Q: What does GGA-PBEsol give for GaIn4P2As3 [I-4m2]?
A: The lowest optical phonon frequency at Γ (imaginary shown as negative) is 43.07 cm^-1.